First-principles data

optPBE-vdW run on cubic Co₃MnSe₄ in P4̄3m, Cr replacing Mn (Cr_Mn), substitution level 1/4 finished: density of states N(E) averaged over approximately EF ± 0.4 eV = 0.960 states/eV per atom, spin polarisation near the Fermi level = -2.43 %, net magnetic moment of the simulation cell (spin only) = 6.366 Bohr magnetons, highest spin magnetic moment among all atomic sites = 1.622 Bohr magnetons
vdW-DF2 run on orthorhombic NiBa₄ in Fdd2, neutral Ni vacancy (V_Ni), cell size N_atoms = 30 finished: density of states N(E) averaged over approximately EF ± 0.4 eV = 1.123 states/eV per atom
HSEsol run on orthorhombic AlTi₂(001) slab in Pnma, film 12.6 angstroms in thickness finished: calculated band gap = 0.0 eV
r2SCAN+rVV10 run on trigonal InNa₃Cl₆ in P3̄1c, S replacing Cl (S_Cl), substitution level 1/24 finished: net magnetic moment of the simulation cell (spin only) = 1 Bohr magnetons, highest spin magnetic moment among all atomic sites = 0.698 Bohr magnetons
r2SCAN+D3(BJ)-ATM run on W3Mo2S10 in Cm finished: hole eff. mass (directional harmonic avg.) = 0.675 m0
r²SCAN run on monoclinic MnNa₂GeO₄ in Pc finished: calculated largest gap near EF = 1.419 eV, calculated E_LUMO − E_HOMO = 1.419 eV
r²SCAN run on Al₂MgSe₄, nanosheet finished: length of lattice vector a = 3.888 Å, geometric thickness (center to center of the outermost atoms) = 9.554 Å
r²SCAN run on Y2Pt2Sn in P4/mbm, (100) surface, 7.6 Å film finished: mean nearest-neighbour distance = 2.880 Å, slab thickness d between the centres of the outermost atoms = 6.027 Å, min. internuclear distance = 2.844 Å
PET-OMat-S (machine-learned potential) run on tetragonal TiSc₄Sb₅ in I4/mmm finished: bulk modulus K = 67 GPa
r²SCAN run on hexagonal NbTiZr₂N₄ in P6̄m2 finished: formation energy per atom = -1.7 eV/atom
r²SCAN run on α-Ta2C in P-3m1, Co substituting for Ta, 1 in 18 finished: density of states N(E) averaged over approximately EF ± 0.4 eV = 0.333 states/eV per atom
SG4 run on trigonal SrLi₂Se₂(112̄0) slab in P3̄m1, film 6.4 angstroms in thickness finished: surface energy = 0.6 J m-2
WC run on RuAl2 in I4/mmm, V substituting for Al, 1 in 18 (remark: doubtful: it includes the strain energy of another functional's geometry) finished: ΔE_sub = 1.5 eV
vdW-DF-C09 run on hexagonal WO3 in P6/mmm, Si substituting for O (site 1 of 2), 11.1% Si (remark: doubtful) finished: net magnetic moment of the simulation cell (spin only) = 0.195 Bohr magnetons, highest spin magnetic moment among all atomic sites = 0.087 Bohr magnetons
PBEsol run on tetragonal NiMo₂Ti₃ in P4/mmm, neutral Ti vacancy (V_Ti) (8-fold site), cell size N_atoms = 24 finished: density of states N(E) averaged over approximately EF ± 0.4 eV = 1.116 states/eV per atom
r²SCAN run on Ac2MnO2Se2 in P-1 finished: highest spin magnetic moment among all atomic sites = 4.141 Bohr magnetons
r²SCAN run on BaNiO3 in P63mc, Re substituting for Ni, 1 in 6 finished: calculated E_LUMO − E_HOMO = 0.000 eV
rVV10 run on tetragonal RhFeSe₂ in P4̄m2 finished: calculated band gap = 0.0 eV
HSE06 run on trigonal Al₂Cu₃Ti₅ in P3m1, neutral Al vacancy (V_Al) (site 1 of 2), supercell size: 40 atoms, reference: pure elements (remark: doubtful: it includes the strain energy of another functional's geometry) finished: E_form = 2.3 eV
HSE12s run on tetragonal Cu₄Pd₄Pt in I4/mmm finished: density of states N(E) averaged over approximately EF ± 0.4 eV = 0.404 states/eV per atom
LDA run on tetragonal AlPt₈ in I4/mmm finished: density of states N(E) averaged over approximately EF ± 0.2 eV = 0.922 states/eV per atom
r2SCAN+SOC run on trigonal NbAlCN(112̄0) slab in P3m1, film 4.8 angstroms in thickness finished: density of states N(E) averaged over approximately EF ± 0.2 eV = 0.235 states/eV per atom
HSE06 run on CrAsSe in P213, (001) surface, 6.0 Å film finished: highest spin magnetic moment among all atomic sites = 3.210 Bohr magnetons
r²SCAN run on orthorhombic V₂TiSi₆ in C222, neutral Si vacancy (Vac_Si) (next to 5 Si, 1 Ti and 4 V), cell size N_atoms = 36 finished: average outward displacement of the defect's nearest neighbors = -0.020 Å, largest displacement magnitude among host-lattice atoms = 0.173 Å
PBEsol run on MgFeIr2 in Fm-3m, (110) surface, 4.3 Å film finished: total magnetic moment per atom = 0.6 μ_B/atom
r2SCAN+D3(BJ)+SOC run on Pd4AuSn in C2/m, (110) surface, 10.7 Å film finished: WF = 4.7 eV
rev-vdW-DF2 run on rhombohedral ZnRh₂Ba in R3m finished: density of states N(E) averaged over approximately EF ± 0.2 eV = 1.037 states/eV per atom, Fermi-surface average of vF = 1.946 10⁵ m/s
r²SCAN run on tetragonal Ga₄V₂Hf(101) slab in I4/mmm, film 4.0 angstroms in thickness finished: surface energy = 1.5 J m-2
PBEsol run on tetragonal Ni₂Zr₂Sc in P4/mbm finished: density of states N(E) averaged over approximately EF ± 0.2 eV = 0.976 states/eV per atom
r2SCANh run on PbGe2Br6 in R-3m, neutral Br vacancy (site 1 of 3), 36-atom cell finished: calculated E_LUMO − E_HOMO = 0.691 eV, net magnetic moment of the simulation cell (spin only) = 1 Bohr magnetons, highest spin magnetic moment among all atomic sites = 0.139 Bohr magnetons
r2SCAN+D3(BJ)-ATM run on BeCu2Cl4 in I-42m, neutral Be vacancy, 35-atom cell, from the pure elements finished: E_form = 3.0 eV
r²SCAN run on tetragonal BiSn₂Ga₂(100) slab in P4/mbm, film 8.5 angstroms in thickness finished: surface energy = 0.3 J m-2